| Formula | Symmetry | Case | Method | Remark | Result |
|---|---|---|---|---|---|
| D03-ordered Fe3Al | - | Ag_Fe center (next to 8 Fe), 1-in-24 replacement | AM05 | doubtful: it includes the strain energy of another functional's geometry | substitution energy 1.7 eV |
| AgCd2AlSe4 | I-42m | - | SCAN+rVV10 | doubtful: it includes the strain energy of another functional's geometry | energy of formation -0.7 eV/atom |
| Pt6AgSn | P4/mmm | Mg_Ag center, 1-in-4 replacement | r2SCAN+SOC | - | density of states within about 0.4 eV of the Fermi level 0.772 states/eV per atom |
| GeS2 | Pc | B_Ge center (site 5 of 6), 1-in-12 replacement | DFT-PBEsol | - | lattice constant a 6.783 Å; lattice constant b 22.14 Å; lattice constant c 6.784 Å; mean distance from the doped site to its 4 nearest neighbours 1.914 Å; change in volume per atom -1.466 % |
| Rh2Ni3 | - | (001) slab, approximately 13 Å thick, {110} in cubic notation, with cobalt replacing the outermost nickel | DFT-r2SCAN | - | net moment 1.1 μB/atom |
| Au7Ag2In2 | C2/m | (110) surface, 18.6 Å film | DFT-HSE06 | - | density of states within about 0.2 eV of the Fermi level 0.248 states/eV per atom |
| CaPdCuGa | R3m | Pd_Ca[0] center, supercell size: 32 atoms | DFT-r2SCAN | - | mean outward shift of the defect site's first shell of neighbours -0.070 Å; largest shift of a host atom 1.175 Å |
| Fe5Ge | P-3m1 | - | DFT-r2SCAN | - | lattice constant a 4.069 Å; lattice constant c 5.004 Å |
| Ti2Fe2IrRhAl2 | P-4m2 | Ti_Rh[0] center, supercell size: 32 atoms | DFT-r2SCAN | doubtful | net spin moment of the cell 1.012 μB; largest spin moment on one atom 0.765 μB |
| CuClI | P-1 | - | DFT-r2SCAN | - | density of states within about 0.2 eV of the Fermi level 0.539 states/eV per atom |
| Zr2Sn3S5Se5 | Cm | 2D sheet, 2-layer slab | HSE06+D3(BJ) | - | ionization energy 6.6 eV |
| BaPt2Ga2 | P4/nmm | - | DFT-r2SCAN | - | lattice constant a 4.494 Å; lattice constant c 10.41 Å; density 10.53 g/cm³; mean distance to the nearest neighbour 2.745 Å; shortest distance between two atoms 2.563 Å |
| kesterite Cu2ZnSnS4 | - | Re_Cu center (site 2 of 2), 1-in-8 replacement | DFT-HSE06 | - | calculated gap between filled and empty levels 0.159 eV |
| K2FeCuC6N6 | P-1 | V_N[0] center (site 3 of 3), relative to the pure elements, supercell of 32 atoms | DFT-r2SCAN | doubtful: it includes the strain energy of another functional's geometry | defect formation energy 3.8 eV |
| (111) antifluorite Mg2Si surface | - | film thickness 14.6 Å | DFT (LDA) | doubtful: it includes the strain energy of another functional's geometry | surface energy 0.7 J/m2 |
| (100) Ca5LaN4 surface | C2/m | film thickness 22.7 Å | DFT-r2SCAN | - | surface energy 0.6 J/m2 |